bare Cu(111), reaction [C6H4N3]* + Hf(NMe2)4 → NMe2* + [C6H4N3]Hf(NMe2)3* (Hf(NMe2)4 = tetrakis(dimethylamido)hafnium) at a full inhibitor layer of benzotriazole (bound by benzotriazole → C6H4N3* + ½ H2; 4.7 per nm²), 1.48 nm² cell, gas at 10 Pa by transition-state theory on r2SCAN+rVV10 (remark: not checked against measurements; a structure isn't fully relaxed; from a constrained structure, not a true saddle; with estimated vibrations) => log10 of the frequency factor for reaction of the adsorbed molecule in s⁻¹ at 250 °C 9.9, log10(k/s⁻¹) from the adsorbed state at 250 °C -40.4
bare ruthenium(0001), reaction Ru(chd)(CO)3 → C9H7O3Ru* + H* (by C-H scission; Ru(chd)(CO)3 = tricarbonyl(1,3-cyclohexadiene)ruthenium) at a full inhibitor layer of pyridine (bound by pyridine → pyridine*; 2.5 per nm²), 1.57 nm² supercell, gas pressure 10 Pa by transition-state theory on r2SCAN+rVV10 (remark: not checked against measurements; the inhibitors move aside, over an unknown barrier; with estimated vibrations) => log10 of the frequency factor for reaction of the adsorbed molecule in s⁻¹ at 250 °C 10.2, log10(k/s⁻¹) from the adsorbed state at 250 °C -4.6
a-Al2O3 with a surface OH coverage of 7.2 per nm², reaction Si(nPr)Cl3 → SiC3H7Cl2* + Cl* (Si(nPr)Cl3 = trichloro(propyl)silane), 1.11 nm² supercell, gas pressure 10 Pa by transition-state theory on r2SCAN+rVV10 (remark: this method missed its lab check on sticking probabilities; includes a surface proton's move; one patch of a glass that a learned potential made; the slab has a lower form; with estimated vibrations) => log10 of the frequency factor for reaction of the adsorbed molecule in s⁻¹ at 250 °C 12.5, log10(k/s⁻¹) from the adsorbed state at 250 °C 7.8
amorphous Si3N4 with 4.3×10¹⁴ cm⁻² NH2 and 4.3×10¹⁴ cm⁻² NH, reaction [C2H3O2]* + Ru(dmbd)(CO)3 → [C2H3O2]Ru(dmbd)(CO)2* + CO (Ru(dmbd)(CO)3 = tricarbonyl(2,3-dimethylbutadiene)ruthenium) at a full inhibitor layer of acetic acid (bound by AcOH + NH2* → C2H3O2* + NH3; 4.3 per nm²), 1.16 nm² supercell, gas pressure 10 Pa by transition-state theory on r2SCAN+rVV10 (remark: not checked against measurements; from a constrained structure, not a true saddle; its edge-sharing tetrahedra may be unusually reactive; one patch of a glass that a learned potential made; the slab has a lower form; the true top may be higher; with estimated vibrations) => log10 of the frequency factor for reaction of the adsorbed molecule in s⁻¹ at 250 °C 11.0, log10(k/s⁻¹) from the adsorbed state at 250 °C -7.7
bare tungsten(110), reaction Hf(NMe2)4 → Hf(NMe2)3* + NMe2* (Hf(NMe2)4 = tetrakis(dimethylamido)hafnium) at a full inhibitor layer of chlorotrimethylsilane (bound by SiMe3Cl → SiC3H9* + Cl*; 2.0 per nm²), 1.48 nm² supercell, gas pressure 10 Pa by transition-state theory on r2SCAN+rVV10 (remark: not checked against measurements; from a constrained structure, not a true saddle; the inhibitors move aside, over an unknown barrier; with estimated vibrations) => log10 of the frequency factor for reaction of the adsorbed molecule in s⁻¹ at 250 °C 8.2, log10(k/s⁻¹) from the adsorbed state at 250 °C 1.1
Si(100)-(2×1), with one NH2 and one H on each dimer, and every NH2 on the same side of the row, reaction Si-H* + aniline → Si-NHPh* + H2, 1.18 nm² cell, gas at 10 Pa by transition-state theory on r2SCAN+rVV10 (remark: this method missed its lab check on sticking probabilities; with estimated vibrations) => log10 of the frequency factor for reaction of the adsorbed molecule in s⁻¹ at 250 °C 11.2, log10(k/s⁻¹) from the adsorbed state at 250 °C -6.5
a-SiO2 with a surface OH coverage of 4.1 per nm², reaction tBuCOOH → O2CtBu* + H* (by O-H scission, opening one of the surface's Si-O bonds; tBuCOOH = pivalic acid), 1.45 nm² supercell, gas pressure 10 Pa by transition-state theory on r2SCAN+rVV10 (remark: this method missed its lab check on sticking probabilities; one patch of a glass that a learned potential made; the slab has a lower form; with estimated vibrations) => log10 of the frequency factor for reaction of the adsorbed molecule in s⁻¹ at 250 °C 12.5, log10(k/s⁻¹) from the adsorbed state at 250 °C 0.7
amorphous TiO2 with 4.1 OH per nm², reaction Ru(tmm)(CO)3 → Ru(tmm)(CO)2* + CO (Ru(tmm)(CO)3 = tricarbonyl(trimethylenemethane)ruthenium) at a full inhibitor layer of aniline (bound by aniline + OH* → C6H6N* + H2O; 2.7 per nm²), 1.46 nm² cell, gas at 10 Pa by transition-state theory on r2SCAN+rVV10 (remark: not checked against measurements; from a constrained structure, not a true saddle; one patch of a glass that a learned potential made; with estimated vibrations) => log10 of the frequency factor for reaction of the adsorbed molecule in s⁻¹ at 250 °C 12.7, log10(k/s⁻¹) from the adsorbed state at 250 °C -3.3
bare C54-TiSi2(001), reaction [C6H6N]* + Hf(NMe2)4 → NMe2* + [C6H6N]Hf(NMe2)3 (Hf(NMe2)4 = tetrakis(dimethylamido)hafnium) at a full inhibitor layer of aniline (bound by aniline → C6H6N* + H*; 4.5 per nm²), 1.57 nm² cell, gas at 10 Pa by transition-state theory on r2SCAN+rVV10 (remark: not checked against measurements; a surface atom is drawn up, over an unknown barrier; an inhibitor lifts off the surface, over an unknown barrier; from a constrained structure, not a true saddle; the slab has a lower form; with estimated vibrations) => log10 of the frequency factor for reaction of the adsorbed molecule in s⁻¹ at 250 °C 8.1, log10(k/s⁻¹) from the adsorbed state at 250 °C -31.4
a-HfO2 with a surface OH coverage of 6.7 per nm², reaction O-H* + Hf(NEtMe)4 → O-Hf(NEtMe)3* + HNEtMe (Hf(NEtMe)4 = tetrakis(ethylmethylamido)hafnium) at a full inhibitor layer of aniline (bound by aniline + OH* → C6H6N* + H2O; 4.2 per nm²), less one molecule per cell,, 1.19 nm² supercell, gas pressure 10 Pa by transition-state theory on r2SCAN+rVV10 (remark: not checked against measurements; a surface atom is drawn up, over an unknown barrier; an unconfirmed saddle; crowded by its periodic images; one patch of a glass that a learned potential made; with estimated vibrations) => log10 of the frequency factor for reaction of the adsorbed molecule in s⁻¹ at 250 °C 12.2, log10(k/s⁻¹) from the adsorbed state at 250 °C 0.4
bare Mo(110), reaction Ru(EtCp)2 → Ru(EtCp)* + EtCp* (Ru(EtCp)2 = bis(ethylcyclopentadienyl)ruthenium), 1.12 nm² cell, gas at 10 Pa by transition-state theory on r2SCAN+rVV10 (remark: this method missed its lab check on sticking probabilities; a higher saddle may lie on the way; crowded by its periodic images; the adsorbed molecule has a nearly broken bond; with estimated vibrations) => log10 of the frequency factor for reaction of the adsorbed molecule in s⁻¹ at 250 °C 13.5, log10(k/s⁻¹) from the adsorbed state at 250 °C 4.6
Cu2O(100) with 5.6 bridging OH/nm² (model of native copper oxide), reaction O-[C4H12NSi]* + HfCl4 → O-HfCl3* + [C4H12NSi]Cl at a full inhibitor layer of bis(dimethylamino)dimethylsilane (bound by SiMe2(NMe2)2 + H* → SiC4H12N* + C2H7N; 1.4 per nm²), 1.43 nm² supercell, gas pressure 10 Pa by transition-state theory on r2SCAN+rVV10 (remark: not checked against measurements; with estimated vibrations) => log10 of the frequency factor for reaction of the adsorbed molecule in s⁻¹ at 250 °C 13.1, log10(k/s⁻¹) from the adsorbed state at 250 °C -7.7
pristine TiN(100), reaction Mo(PhEt)2 → Mo(PhEt)* + PhEt* (Mo(PhEt)2 = bis(ethylbenzene)molybdenum) at a full inhibitor layer of butylphosphonic acid (bound by BuPO3H2 → PC4H10O3* + ½ H2; 5.6 per nm²), less one molecule per cell,, 1.78 nm² supercell, gas pressure 10 Pa by transition-state theory on r2SCAN+rVV10 (remark: not checked against measurements; a structure isn't fully relaxed; a surface atom is drawn up, over an unknown barrier; from a constrained structure, not a true saddle; its electronic state is in doubt; the top may be a constrained point on the way into the layer; with estimated vibrations) => log10 of the frequency factor for reaction of the adsorbed molecule in s⁻¹ at 250 °C 12.8, log10(k/s⁻¹) from the adsorbed state at 250 °C -65.8
amorphous WO3 with 4.1 OH/nm² (model of the native oxide on W), reaction Hf(MeCp)2Me(OMe) → Hf(MeCp)2(OMe)* + Me* (Hf(MeCp)2Me(OMe) = methoxo(methyl)bis(methylcyclopentadienyl)hafnium), 1.46 nm² supercell, gas pressure 10 Pa by transition-state theory on r2SCAN+rVV10 (remark: this method missed its lab check on sticking probabilities; a lower path may exist; one patch of a glass that a learned potential made; with estimated vibrations) => log10 of the frequency factor for reaction of the adsorbed molecule in s⁻¹ at 250 °C 13.1, log10(k/s⁻¹) from the adsorbed state at 250 °C -0.2
hydroxylated m-ZrO2(-111) with 4.5 bridging OH/nm², reaction Ru(tmm)(CO)3 → RuC7H6O3* (in which its C bonds to the surface's O; Ru(tmm)(CO)3 = tricarbonyl(trimethylenemethane)ruthenium), 1.33 nm² supercell, gas pressure 10 Pa by transition-state theory on r2SCAN+rVV10 (remark: this method missed its lab check on sticking probabilities; with estimated vibrations) => log10 of the frequency factor for reaction of the adsorbed molecule in s⁻¹ at 250 °C 12.4, log10(k/s⁻¹) from the adsorbed state at 250 °C 5.4
bare cobalt(0001), reaction HfCl4 → HfCl3* + Cl* at a full inhibitor layer of ethanol (bound by EtOH → C2H5O* + ½ H2; 5.4 per nm²), less one molecule per cell,, 1.47 nm² supercell, gas pressure 10 Pa by transition-state theory on r2SCAN+rVV10 (remark: not checked against measurements; from a constrained structure, not a true saddle; the inhibitors move aside, over an unknown barrier; the reference layer relaxed to a lower form; the top may be a constrained point on the way into the layer; with estimated vibrations) => log10 of the frequency factor for reaction of the adsorbed molecule in s⁻¹ at 250 °C 13.6, log10(k/s⁻¹) from the adsorbed state at 250 °C 9.4